Calculated properties

Calculations on Tl2MnF6 (Fm-3m) with r²SCAN+U yield a magnetization M of 0.0 μB/atom.